Computed values

| Compound | System | Theory | Monoclinic angle [degrees] | Volume per cation site [Å³] |
|---|---|---|---|---|
| P21/c monoclinic phase of Hf0.5Zr0.5O2 with Si dopants on 3.12% of cation sites and Ce co-dopants on 3.12% | relaxed lattice parameters and positions (zero stress), one Hf15Zr15SiCeO64 SQS, no configurational averaging | r2SCAN+rVV10 | 99.7 | 35.01 |